DFT results

GGA-PBEsol predicts that IGZO in R3m (-2% biaxial strain in the (0001) plane) has a volume of 11.4 Å³/atom. r²SCAN predicts that MgTiCuZn in F4̄3m has an electron-phonon coupling constant λ of 0.301 and an electrons' mean free path at 300 K of 6.581 nm.